- MgHgNpI6 in P312, no. 149: r2SCAN+rVV10 nearest-neighbour bond length d(Mg–I) 2.93 angstrom, nearest-neighbour bond length d(Np–I) 3.01 angstrom, nearest-neighbour bond length d(Hg–I) 3.57 angstrom
- Ca5Ga2Sb6 in Pbam, no. 55: r2SCAN+rVV10 nearest-neighbour bond length d(Ga–Sb) 2.68 angstrom, nearest-neighbour bond length d(Ca–Sb) 3.14 angstrom
- FrIrCl6 in R-3m, no. 166: r2SCAN+rVV10 nearest-neighbour bond length d(Ir–Cl) 2.30 angstrom, nearest-neighbour bond length d(Fr–Cl) 3.75 angstrom
- AuSn2 in R-3m, no. 166: r²SCAN nearest-neighbour bond length d(Au–Sn) 2.80 angstrom
- ScRh4B4 in P4_2/nmc, no. 137: r²SCAN minimum B–B interatomic distance 1.80 angstrom, nearest-neighbour bond length d(Rh–B) 2.17 angstrom, nearest-neighbour bond length d(Sc–Rh) 2.87 angstrom
- Lu3PO3 in C2/m, no. 12: r²SCAN nearest-neighbour bond length d(Lu–O) 2.12 angstrom, nearest-neighbour bond length d(Lu–P) 2.90 angstrom
- HgNp2Cl7 in Cmmm, no. 65: r2SCAN+rVV10 nearest-neighbour bond length d(Np–Cl) 2.72 angstrom, nearest-neighbour bond length d(Hg–Cl) 3.67 angstrom
- C13H20O6S in P-1: r2SCAN+rVV10 nearest-neighbour bond length d(H–O) 0.97 angstrom, nearest-neighbour bond length d(C–H) 1.09 angstrom, nearest-neighbour bond length d(C–O) 1.22 angstrom, nearest-neighbour bond length d(O–S) 1.45 angstrom, minimum C–C interatomic distance 1.51 angstrom
- LiYb2Pt2 in Immm, no. 71: r²SCAN nearest-neighbour bond length d(Li–Pt) 2.57 angstrom, nearest-neighbour bond length d(Yb–Pt) 2.94 angstrom
- (HBr)2(HI) in Cmc21: r2SCAN+rVV10 nearest-neighbour bond length d(H–Br) 1.44 angstrom, nearest-neighbour bond length d(H–I) 1.66 angstrom
- V3W3B8 in Pmm2, no. 25: r²SCAN minimum B–B interatomic distance 1.71 angstrom, nearest-neighbour bond length d(V–B) 2.21 angstrom, nearest-neighbour bond length d(W–B) 2.29 angstrom
- SrLa3Al8 in P3m1, no. 156: r²SCAN minimum Al–Al interatomic distance 2.82 angstrom, nearest-neighbour bond length d(La–Al) 3.32 angstrom, nearest-neighbour bond length d(Sr–Al) 3.38 angstrom
- Sr3Al in P4/mmm: r²SCAN nearest-neighbour bond length d(Sr–Al) 3.44 angstrom, minimum Sr–Sr interatomic distance 3.79 angstrom
- Y4Zr2Sn3N3 in C2/c, no. 15: r²SCAN nearest-neighbour bond length d(Zr–N) 2.27 angstrom, nearest-neighbour bond length d(Y–N) 2.42 angstrom, minimum Sn–Sn interatomic distance 3.09 angstrom
- CuS2 in Pa-3: r2SCAN+rVV10 minimum S–S interatomic distance 2.02 angstrom, nearest-neighbour bond length d(Cu–S) 2.44 angstrom
- Zr2TiNi4As4 in Pm, no. 6: r²SCAN nearest-neighbour bond length d(Ni–As) 2.36 angstrom, nearest-neighbour bond length d(Ti–As) 2.50 angstrom, nearest-neighbour bond length d(Zr–Ni) 2.72 angstrom